Calculations on hcp Os (under biaxial strain of +1.6% in the (0001) plane) with DFT (PBEsol) yield a ρλ figure of merit for basal-plane transport of 6.672 10⁻¹⁶ Ω m², a ρλ along the c-axis of 4.378 10⁻¹⁶ Ω m², a total energy per atom referenced to zero strain of 19.52 meV/atom and an average of the two in-plane principal stresses (tension taken as positive) of 13.09 GPa.
Calculations on tetragonal TiWRuCu (P4mm) with r2SCAN meta-GGA yield a ρλ figure of merit for basal-plane transport of 13.04 10⁻¹⁶ Ω m² and a ρλ along the c-axis of 46.64 10⁻¹⁶ Ω m².
Calculations on hexagonal LaCu2 (P6/mmm) (at a pressure of 2.5 GPa) with r2SCAN meta-GGA yield a ρλ figure of merit for basal-plane transport of 9.634 10⁻¹⁶ Ω m² and a ρλ along the c-axis of 15.32 10⁻¹⁶ Ω m².
Calculations on rock-salt NbC (under biaxial strain of +2% in the (001) plane) with r2SCAN meta-GGA yield a ρλ figure of merit for basal-plane transport of 7.341 10⁻¹⁶ Ω m², a ρλ along the c-axis of 7.168 10⁻¹⁶ Ω m², a total energy per atom referenced to zero strain of 19.88 meV/atom and an average of the two in-plane principal stresses (tension taken as positive) of 13.50 GPa.
Calculations on YGa2 (P6/mmm) with DFT (PBEsol) yield a ρλ figure of merit for basal-plane transport of 13.26 10⁻¹⁶ Ω m² and a ρλ along the c-axis of 17.03 10⁻¹⁶ Ω m².
Calculations on tetragonal HfTiCN (P4/mmm) (constrained to the HfZrCN lattice) with r2SCAN meta-GGA yield a ρλ figure of merit for basal-plane transport of 11.84 10⁻¹⁶ Ω m² and a ρλ along the c-axis of 10.17 10⁻¹⁶ Ω m².
With DFT (PBE), we obtain for D022 TaAl3 (I4/mmm) a ρλ figure of merit for basal-plane transport of 59.37 10⁻¹⁶ Ω m² and a ρλ along the c-axis of 41.06 10⁻¹⁶ Ω m².
Calculations on face-centered cubic Ir (under biaxial strain of +1.5% in the (001) plane) with optB88-vdW yield a ρλ figure of merit for basal-plane transport of 3.656 10⁻¹⁶ Ω m², a ρλ along the c-axis of 3.910 10⁻¹⁶ Ω m², a total energy per atom referenced to zero strain of 10.94 meV/atom and an average of the two in-plane principal stresses (tension taken as positive) of 7.658 GPa.